Cs2SnSe3 (Cmcm) / PBEsol (remark: doubtful) / one-third of the trace of the high-frequency dielectric tensor: 5.200 / directionally averaged long-wavelength refractive index: 2.280
Mg2HgO3 (I4/mmm) / PET-OMAD-S (machine-learned potential) / VRH shear modulus G: 48.74 GPa / Young's modulus (Voigt–Reuss–Hill average): 131.0 GPa / elastic stiffness coefficient c11: 251.2 GPa / elastic stiffness coefficient c12: 77.41 GPa / elastic stiffness coefficient c13: 109.0 GPa / elastic stiffness coefficient c33: 172.6 GPa
Y3Au2Zn (P4/mmm) / rev-vdW-DF2 / density of states within about 0.2 eV of the Fermi energy: 0.685 states/eV per atom
ZrTiMo2S8 (Cm) / r2SCAN+D3(BJ) / density of states within about 0.4 eV of the Fermi energy: 0.543 states/eV per atom / highest zone-center phonon frequency of the computed cell: 395.5 1/cm / ΔH_mix relative to TiMoS4 (Pm) and ZrMoS4 (Pm): 6.241 meV/atom
Y2PtAu (P4/mmm) / HSE06 / elastic stiffness coefficient c44: 35.14 GPa / polycrystalline Poisson's ratio ν (Hill average): 0.333 / polycrystalline longitudinal sound velocity: 3.787 km s⁻¹ / vt (polycrystal): 1.897 km s⁻¹ / elastic Debye temperature θD: 225.6 K
CuGePS (R3m), +2.25% shear strain between [1-100] and [11-20] / PET-OMAD-S (machine-learned potential) (remark: without LO-TO splitting) / highest phonon wavenumber at q = 0 (without LO–TO splitting): 398 1/cm
MoSiGe (P3212) / r2SCAN / lowest Γ-point phonon frequency excluding acoustic modes (imaginary reported as negative): 154.1 1/cm
RbIF6 (R-3m) / PBEsol / direction-averaged hole mass mh (harmonic mean): 4.141 m_e / VRH shear modulus G: 5.75 GPa / Young's modulus (Voigt–Reuss–Hill average): 15.03 GPa / elastic stiffness coefficient c11: 24.49 GPa / elastic stiffness coefficient c12: 12.54 GPa